Computed values

According to r2SCAN, BeWN2 (P63mc, no. 186) has a density-of-states mass of the electrons of 7.00 mₑ, an electron mass in the lightest direction of 0.63 mₑ, an electron mass in the heaviest direction of 2.54 mₑ, an electrons' distance to the next band at their edge of 0.48 eV, a density-of-states mass of the holes of 0.46 mₑ and a hole mass in the lightest direction of 0.36 mₑ.